Compound  Space group  Method  Inverse screening length [Å⁻¹]
hexagonal Rb$_6$HgS$_4$  P6$_3$mc  a fit to the RPA's screening (on r2SCAN's bands)  1.16
hexagonal YInO$_3$  P6$_3$cm  a fit to the RPA's screening (on r2SCAN's bands)  1.39
orthorhombic Sr$_2$CaP$_2$  Cmc2$_1$  a fit to the RPA's screening (on r2SCAN's bands)  1.17
orthorhombic Zn$_2$SiO$_5$  Imm2  a fit to the RPA's screening (on r2SCAN's bands)  1.35
tetragonal Ag$_2$HgSiSe$_4$  I-42m  a fit to the RPA's screening (on r2SCAN's bands)  1.19
Na2BeB2O5  C2/c  a fit to the RPA's screening (on r2SCAN's bands)  1.42
orthorhombic Ba$_2$MgTe$_3$  Pnma  a fit to the RPA's screening (on r2SCAN's bands)  1.15
monoclinic Bi$_4$SeS$_5$  C2/m  a fit to the RPA's screening (on r2SCAN's bands)  1.16
monoclinic Zn$_8$In$_7$Al$_8$SbO$_{32}$  C2/m  a fit to the RPA's screening (on r2SCAN's bands)  1.38
monoclinic RbUO$_3$Br  P2$_1$/m  a fit to the RPA's screening (on r2SCAN's bands)  1.27
palmierite-type Ba$_3$V$_2$O$_8$  -  a fit to the RPA's screening (on r2SCAN's bands)  1.38
dolomite-type MgSn(BO$_3$)$_2$  -  a fit to the RPA's screening (on r2SCAN's bands)  1.49